β-lithium ferrophosphate, point defect Cr_Fe, substitution level 1/4 by hybrid DFT (HSE06) (remark: doubtful) => theoretical largest energy gap near the Fermi level 3.010 eV